According to optB88-vdW//rev-vdW-DF2, the reaction Hf(N(CH3)2)3(Cp)* → Hf(N(CH3)2)2(Cp)* + N(CH3)2* on Hf/N-terminated HfN(100) (remark: this method puts whole depositions too far uphill) has a reaction energy with each species adsorbed separately of -0.97 eV. According to RPBE//rev-vdW-DF2, SiH3CH3* ⟶ SiH2CH3* + H* on a 17.7 nm⁻² Pt-precovered, Si-terminated PtSi(011) surface (b < a < c) (1.58 nm² cell) (remark: not checked against measurements; an adsorbed state may be short-lived; it may split as it lands) has a reaction energy with each species adsorbed separately of -0.87 eV. At the r2SCAN+rVV10//rev-vdW-DF2 level, cleavage of CHNH* into HCN* + H* on a D0₂₃ ZrAl3(110) slab terminated by Al (remark: not checked against measurements) shows a reaction energy with each species adsorbed separately of 0.21 eV. At the r2SCAN on r2SCAN+rVV10 geometries level, the reaction Zn-O + H2 → Zn-H + H-O of one molecule with one Zn-O bond in ZnSnO3 glass (at one 2 Å bond picked for a low transition state, with the attacked Zn bonded to 4 O, and the leaving O to 1 Zn and 2 Sn at angles of 102° and 117° to the bond) (remark: the same calculation in r2SCAN+rVV10 missed its lab check on reaction energies; a learned potential made the glass; other bonds change too; the search is unsure in glasses with a metal; reducing the cations instead may be far more favourable) shows a ΔE_r with respect to the isolated gas molecule and the empty glass host (exothermic if < 0) of 0.68 eV. At the rev-vdW-DF2 level, the NbSi2(10-12) surface reaction SiH3CH3* → SiH2CH3* + H* (Si-terminated slab, 13.7 at./nm² of preadsorbed Si) (1.53 nm² cell) (remark: not checked against measurements; the layer has a lower arrangement that the search missed) shows a reaction energy with each species adsorbed separately of -0.82 eV. According to RPBE//rev-vdW-DF2, the reaction Al(CH3CH(CH2)CH3)Cl* → AlCl* + CH3CH(CH2)CH3* on Al/Cu-terminated θ-CuAl2(101) (remark: this method puts whole depositions too far uphill) has a reaction energy with each species adsorbed separately of -0.07 eV. According to r2SCAN+rVV10, the etch step (*Ge)(*GeH)2GeF + F2(g) → (*GeH)2GeF2 + *GeF (F2 breaking the Ge-Ge back bond) on slab of Ge(110) whose top-layer atoms are each capped with one H (1.36 nm² cell) (remark: not checked against measurements) has an energy change on forming the product from the separated reactants of -6.17 eV. At the RPBE//r2SCAN+rVV10 level, the reaction O-H* + In(NMe2)3 → O-In(NMe2)2* + HNMe2 (first ligand exchange) on α-cristobalite SiO2(101) with 4.9 single silanols per nm² (1.63 nm² cell) (remark: not checked against measurements) shows a ΔE from infinitely separated reactants to infinitely separated products for the best of the sites tested of -1.04 eV. At the r2SCAN+rVV10//rev-vdW-DF2 level, the dissociation step *SiH3SiHSiH2 → *SiH2SiH + *SiH3 on the (110) facet of CoSi2 terminated by both Co and Si (remark: not checked against measurements) shows a reaction energy with each species adsorbed separately of -1.22 eV. At the r2SCAN+rVV10//rev-vdW-DF2 level, the dissociation of adsorbed HCOOH into CHOH* and O* on Ir(111) bearing 1.9 hexafluoroacetylacetonate per nm² (1.61 nm² cell, hfac: hexafluoroacetylacetonate) (remark: not checked against measurements) shows a reaction energy with each species adsorbed separately of 0.07 eV. According to RPBE//rev-vdW-DF2, the reaction Ru(dmbd)(CO)2* → Ru(CO)2* + dmbd* on Al/Ru-terminated RuAl(110) (dmbd: 2,3-dimethylbutadiene) (remark: this method puts whole depositions too far uphill) has a reaction energy with each species adsorbed separately of -0.03 eV. According to optB88-vdW//rev-vdW-DF2, H transfer from adsorbed CH3CHCH3 to the Si/Ti-terminated C54-TiSi2(131) surface (unit cell with a < b < c) to give CH3CHCH2* and H* (remark: not checked against measurements) has a reaction energy with each species adsorbed separately of 0.17 eV.